First-principles data

Task: estimate the r2SCAN+rVV10 result for wurtzite GaN alloyed with Ca and Si at 16.7% and 16.7% of the cation sites, respectively (fully relaxed, single Ga32Ca8Si8N48 SQS, single domain).
Answer: elastic constant C33 without internal-strain relaxation 412 GPa

Q: What does DD-PBE0 + transition-state theory with r2SCAN prefactors give for H_i in a-In-Ga-Zn-O (In:Ga:Zn = 1:4:1) (simulation cell of 174 atoms, sample ID 6) (remark: a learned potential made the glass; the activation energy is too high, to judge by measurements)?
A: The activation energy for defect diffusion (charge +1, 100–400 °C) is 1.51 eV and the log₁₀(D₀ / cm² s⁻¹) for charge state +1, 100–400 °C is -0.8.

Task: estimate the r2SCAN+rVV10 result for ethanol on the clean Rh(111) surface (molecular adsorption, coverage 1.01 nm⁻²).
Answer: surface deformation energy 0.04 eV, deformation energy of the adsorbate 0.03 eV, ΔE_int of the deformed adsorbate and slab -1.01 eV and change in nonlocal dispersion energy on adsorption -0.34 eV

Q: What does harmonic transition-state theory on RPBE//rev-vdW-DF2 give for CH3OH* → CH2OH* + H* on Ru(10-11)?
A: The log10(k_f/s⁻¹) at 200 °C is 5.5, the log10(k_f/s⁻¹) at 300 °C is 6.6, the log10(k_f/s⁻¹) at 400 °C is 7.4, the log10 of the site-normalized backward rate constant in s⁻¹ at unit coverages, 300 °C is 5.7 and the log10 of the reactive sticking coefficient at 300 °C is -7.9.

Q: What does RPBE give for the Σ93 (825)[11-2] symmetric tilt grain boundary in fcc Cu (remark: not checked against measurements)?
A: The work of separation of the interface is 2.02 J m⁻².

Q: What does transition-state theory on ωB97M-V//r2SCAN+rVV10 with a CCSD(T) cluster correction give for the etch step (*Si)2Si(OH)2 + HF(g) → (*Si)SiF(OH)2 + *SiH (HF breaking the Si-Si back bond; once the site has reacted with 1 H2O) on (111) surface of silicon with one H atop every top-layer Si atom (surface unit cell of 1.15 nm²) (remark: r2SCAN+rVV10 missed its lab check on barriers)?
A: The log10 of the rate per empty site in s⁻¹ for gas-phase reactant at 1 Torr crossing the barrier at 25 °C is -20.4, the log10 of the rate per empty site in s⁻¹ for gas-phase reactant at 1 Torr crossing the barrier at 250 °C is -10.7, the log10 of the rate per empty site in s⁻¹ for gas-phase reactant at 1 Torr crossing the barrier at 600 °C is -5.3, the log10 of the kinetic constant in s⁻¹ for the adsorbed molecule passing over the barrier at 25 °C is -17.0, the log10 of the kinetic constant in s⁻¹ for the adsorbed molecule passing over the barrier at 250 °C is -4.4 and the log10 of the kinetic constant in s⁻¹ for the adsorbed molecule passing over the barrier at 600 °C is 2.4.

Q: What does HSE06 ΔSCF on r2SCAN geometries give for an O atom (neighbours Zn at 1.97 Å (which has 4 O), Zn at 2.08 Å (5 O), In at 2.12 Å (5 O), In at 2.21 Å (6 O)) in a-In–Ga–Zn–O with cation ratio In:Ga:Zn = 4:1:1 (quenched structure 4, no defects) (remark: not checked against measurements; a learned potential made the glass)?
A: The O 1s BE shift vs. mean O BE of the defect-free film is -0.22 eV.

Q: What does r2SCAN+rVV10+SOC give for Zr_Mo defect in a free-standing 2H-MoTe2 monolayer (remark: its spin or shape changed in this method; such values missed their lab check)?
A: The charge-state transition level (0/+1) referenced to the VBM is -0.24 eV, the charge-state transition level (0/+1) under the CBM is 1.27 eV, the vacuum-aligned ε(+1/0) is -5.18 eV, the charge-state transition level (-1/0) referenced to the VBM is 0.35 eV, the charge-state transition level (-1/0) under the CBM is 0.69 eV and the vacuum-aligned ε(0/-1) is -4.60 eV.

Task: estimate the ωB97M-V//ωB97X-D3(BJ) result for the gas-phase dissociation InMe3(PMe3)⁺ → InMe2(PMe3)⁺ + CH3 (remark: not checked against measurements).
Answer: reaction energy for dissociation at 0 K 0.39 eV

Task: estimate the r2SCAN+rVV10 result for EtI adsorbed on β-Si3N4(0001) with 6.0 F and 6.0 NH per nm² (molecular adsorption, coverage 0.67 nm⁻²).
Answer: shortest nonbonded distance from I of the adsorbed species to F of the substrate surface 3.23 Å, maximum adsorption-induced I–C bond length change 0.009 Å, maximum adsorption-induced C–H bond length change 0.001 Å and maximum adsorption-induced C–C bond length change 0.000 Å

Q: What does HSE06 on r2SCAN geometries give for an O atom (bonded to 2 Ga and 1 Zn; 2.78 Å from the defect) at an O vacancy holding one H (charge +1; as H on metal; the missing O was bonded to 2 Ga and 1 Zn; nearest metals Ga at 1.8 Å, Zn at 2.0 Å, Ga at 2.8 Å, Zn at 3.2 Å and In at 3.3 Å) in non-crystalline InGaZnO4 (remark: such values missed their lab check; a learned potential made the glass)?
A: The ¹⁷O quadrupolar coupling constant C_Q is 5.24 MHz.

Task: estimate the LC-ωPBE-D3(BJ)/SMD//B3LYP-D4 result for hydrolysis of the Si–O bond in the SiO2 cluster model Si(OH)F2-OSiH3 by H2O in aqueous solution (neat H₂O, associative path, 3 added explicit H₂O) (remark: this method missed its lab check; the change with temperature is unreliable).
Answer: log10 of the Eyring rate constant per bond (s⁻¹) in pure water at 80 °C 4.8 and log10 of the Eyring rate constant per bond (s⁻¹) in pure water at 160 °C 4.8

Q: What does r2SCAN give for an O atom (bonded to 3 In and 1 Ga at 1.85 to 2.35 Å) in amorphous In-Ga oxide (In:Ga = 3:1) (defect-free, quenched sample 1) (remark: such values missed their lab check; a learned potential made the glass)?
A: The ¹⁷O quadrupolar coupling constant C_Q is -3.24 MHz and the quadrupolar asymmetry parameter η_Q is 0.60.

Task: estimate the HSE06 result for a Si dangling bond (backed by three N) near the interface of SiO2 on Si3N4 (model 2) (at a depth of 2.3 Å in amorphous Si3N4 from interface 1) (remark: one site in one model; this method missed its lab check).
Answer: defect level (0/-1) above E_V of a-SiO2 5.44 eV and separation between the amorphous SiO2 conduction-band edge and the 0/-1 trap level, E_C − E_t 2.03 eV

Task: estimate the rev-vdW-DF2 result for CHC adsorbed on Al-terminated θ-CuAl2(001) (1.46 nm² surface supercell) (remark: the surface itself rearranges; lies above a mixture of thinner and denser layers in rev-vdW-DF2; may be far too high, as forms that rebuild the surface were set aside; the thin slab's top layer has slid).
Answer: Φ at 6.8 adsorbates per nm² 3.53 eV and adsorbate Bader charge, averaged over the adlayer, at 6.8 adsorbates/nm² -2.55 e

Task: estimate the HSE06 on r2SCAN+rVV10 geometries result for an unsupported 8-cation-layer (011) slab cleaved from ferroelectric o-ZrO2 (Pca21) (polarized along c, with Cl⁻ and H⁺ adsorbed on the positive and negative surfaces respectively, each at a coverage of 1 per 38 Å²) (remark: not checked against measurements).
Answer: surface energy (mean of both faces, relative to the crystal and free HCl at 0 K) 0.96 J m⁻², energy measured from the monoclinic (P21/c) bulk and a reservoir of free HCl at 0 K 346.3 meV per cation and bulk energy difference ΔE, parent phase minus monoclinic (P21/c) phase 62.7 meV per cation

Q: What does LC-ωPBE-D3(BJ)/SMD//B3LYP-D4 give for the oxidation of the Ge–Si bond in the SiGe cluster model GeF3-SiH3 by HO2⁻ in water (1 M etchant, +3 explicit H2O, multi-step oxidation) (remark: this method missed its lab check)?
A: The ΔG_RC relative to isolated reactants (T = 25 °C) is 27.0 kJ mol⁻¹, the G_rel of the intermediate (bond cleaved without replacement, T = 25 °C, isolated reactants as zero) is -109.0 kJ mol⁻¹, the Gibbs energy of the second transition state relative to the separated reactants (Ge-O forms and O-O breaks, 25 °C) is -19.3 kJ/mol and the ΔG of the product complex vs. separated reactants (25 °C) is -511.0 kJ mol⁻¹.

Task: estimate the r2SCAN+rVV10 result for a gain peak (mostly the rock of CH3 bonded to O) in the infrared difference spectrum (after less before, reacting groups only, field normal to the surface, 20 cm-1 line width) of the step O-H* + Si(nPr)(OMe)3 → O-Si(nPr)(OMe)2* + MeOH on α-cristobalite SiO2(101) with 4.9 single silanols per nm² (1.6 nm² cell) (remark: not checked against measurements; the product may have lower forms).
Answer: IR intensity gain per cell, expressed as a single line of equal peak height 2.5 km/mol

Q: What does PBEsol give for the band of the antisymmetric C-H stretch of CH3 bonded to Si (mixed with the antisymmetric C-H stretch of CH3 bonded to N; 5 modes per cell) at the reacting site after the step O-H* + SiMe2(NMe2)2 → O-SiMe2(NMe2)* + HNMe2 on (-111) facet of monoclinic HfO2 hydroxylated to 2.3 terminal and 2.3 bridging OH sites per nm² (1.3 nm² supercell) (remark: not checked against measurements; the product may have lower forms)?
A: The IR intensity per cell from the dynamic dipole normal to the surface is 7.2 km/mol.

Task: estimate the ωB97X-D3(BJ) result for the TS of the silylation ZnCl2(g) + SiHCl3(g) → Zn(SiCl3)Cl(g) + HCl(g) (on the singlet potential energy surface).
Answer: imaginary-mode wavenumber (magnitude) 92 cm⁻¹, Zn–Cl bond length (additional bond between the reactants) 2.22 Å, order of the additional zinc-chlorine bond between the two reacting species from Mayer analysis 0.74 and Σq_Hirshfeld (atoms of reactant 1) 0.15 e

Task: estimate the r2SCAN+rVV10//rev-vdW-DF2 result for Ti(CH3CH(CH3)O)4 adsorbed on Al-terminated γ-TiAl(110) (remark: the same calculation in rev-vdW-DF2 missed its lab check on binding energies; the slab's lower magnetic state isn't used).
Answer: harmonic Gibbs free energy of adsorption at 10 Pa and 200 °C -1.69 eV, harmonic Gibbs free energy of adsorption at 10 Pa and 300 °C -1.30 eV and harmonic Gibbs free energy of adsorption at 10 Pa and 400 °C -0.92 eV

Q: What does HSE06 on r2SCAN geometries give for an In atom (neighbours O at 2.14, 2.21, 2.24, 2.26 and 2.26 Å; nearest metal Zn at 2.95 Å; 4.81 Å from the defect) at an O vacancy holding one H (charge 0; as H on metal; the missing O was bonded to 3 In and 1 Ga; nearest metals Ga at 1.8 Å, In at 2.4 Å, In at 2.5 Å, In at 2.6 Å and Ga at 3.4 Å) in a-In–Ga–Zn–O with cation ratio In:Ga:Zn = 2:1:2 (remark: a learned potential made the glass; it may ionize in a larger cell; this form is never the stable one in HSE06)?
A: The spin-up minus spin-down s-electron count in the atomic PAW sphere is 0.001 electrons, the α minus β p-electron population in the atom's PAW sphere is 0.000 electrons and the net spin of d character in the atom's projector augmented-wave sphere is 0.000 electrons.

Q: What does PBEsol give for tetragonal Ru2YGe2 (space group #139) (r2SCAN-relaxed structure)?
A: The ρλ along the a axis at constant λ is 18.1 ×10⁻¹⁶ Ω m², the resistivity–mean free path product for transport along c, constant-λ approximation is 9.68 ×10⁻¹⁶ Ω m² and the resistivity × mean free path (constant MFP, based on direction-averaged conductivity) is 14.0 ×10⁻¹⁶ Ω m².

Task: estimate the ωB97M-V/SMD//B3LYP-D4 result for HCl-mediated Si–N bond cleavage in the Si(NH2)3-N(SiH3)2 cluster model of SiN_x in water (3 additional explicit water molecules, 1 M preassociated etchant, direct pathway without adduct formation) (remark: this method missed its lab check; probably overstates the barrier, as another protonated group would leave first; ωB97M-V's Si-N barriers are far below those from measured etch rates).
Answer: activation free energy at 25 °C (largest rise from the reactants or any earlier minimum, on or off the pathway) 164.9 kJ mol⁻¹ and common logarithm of the transition-state theory (TST) rate per bond per second with 1 molar pre-associated etchant at 25 °C -16.1

Q: What does r2SCAN-D4//ωB97X-D3(BJ) give for an intermediate of the gas-phase oxidative addition Ir(CH2CHCH2)(CO)2 + H2 → IrH2(CH2CHCH2)(CO)2 (singlet, with both the old and the new bonds) (remark: not checked against measurements)?
A: The ΔH(298 K) relative to separated reactants is 24.6 kJ mol⁻¹.

Q: What does HSE06 ΔSCF on r2SCAN+rVV10 geometries give for a surface Al atom (bonded to 3 O, and to Cl of the adsorbate; 0.4 Å above the adsorbate-free surface's top heavy atom) beside reacted BCl3 (split into BCl2 (on Al and O) and Cl (on Al)) on clean (0001) face of Al2O3 in the alpha phase (coverage = 0.73/nm2) (remark: its lab check passed, but had no case like this; other products may be lower)?
A: The Al 2p3/2 relative binding energy (substrate line set to zero) is 0.83 eV.

Q: What does harmonic transition-state theory on optB88-vdW//rev-vdW-DF2 give for the reaction Ir(EtCp)(cod)* → Ir(cyclo[C(CHCH3)CHCHCHCH])(cod)* + H* on Ir(111) precovered with 3.7 NH per nm² (1.61 nm² cell, cod: 1,5-cyclooctadiene) (remark: the same calculation in rev-vdW-DF2 missed its lab check on clean surfaces' barriers; the search may have missed a lower arrangement of the layer; may be too fast, as any rise to the separated fragments isn't counted)?
A: The log10(k_f/s⁻¹) at 200 °C is 2.1, the log10(k_f/s⁻¹) at 300 °C is 4.0 and the log10(k_f/s⁻¹) at 400 °C is 5.4.

Q: What does ωB97M-V//r2SCAN+rVV10 give for the reaction Hf(acac)3* + F* + Sn(acac)2(g) → Hf(acac)4* + SnF(acac)(g) at a top Hf atom (originally bonded to already come out onto the surface, 6.3 Å from its site, and has 6 F) on surface-fluorinated monoclinic HfO2(-111) (F coverage: 18.3 atoms/nm²) (1.31 nm² supercell with the surface rebuilt) (remark: not checked against measurements; a state may be metastable; crowded by its periodic images; the surface has many rebuilt forms, and lower ones may exist; the surface is metastable, as it has a lower form)?
A: The reaction energy of the ligand's uptake is 0.33 eV.

Q: What does PW6B95-D3(BJ)//ωB97X-D3(BJ) give for the gas-phase pre-insertion complex of TaBr5 and SiCl2 leading to Ta(SiBrCl2)Br4 (singlet state) (remark: not checked against measurements)?
A: The ΔH(298 K) relative to separated reactants is -74.5 kJ mol⁻¹.

Task: estimate the ωB97M-V//PBE0-D3(BJ) in PySCF result for the gas-phase reaction GaMe → Ga + Me (remark: not checked against measurements).
Answer: bond-breaking enthalpy at 298 K 266.8 kJ mol⁻¹

Q: What does scalar-relativistic CCSD(T) give for an isolated Cu⁰–Pt⁰ atom pair (lowest-energy state found, with respect to the isolated atoms) (remark: not checked against measurements)?
A: The pair interaction energy at an interatomic distance of 0.9 Å is 267.2 eV.

Task: estimate the transition-state theory on optB88-vdW//r2SCAN+rVV10 result for the reaction Hf(NMe2)4 → Hf(NMe2)3* + NMe2* (Hf(NMe2)4 = tetrakis(dimethylamido)hafnium) at a full inhibitor layer of aniline (bound by aniline + OH* → C6H6N* + H2O; 4.2 per nm²) on OH-covered Cu2O(100) (5.6 bridging OH per nm²), a model for native Cu oxide (cell footprint 1.43 nm², gas pressure set to 10 Pa) (remark: not checked against measurements; from a constrained structure, not a true saddle; with estimated vibrations).
Answer: log10 of the first-order rate constant for reaction of the adsorbed species, in s⁻¹, at 250 °C -43.9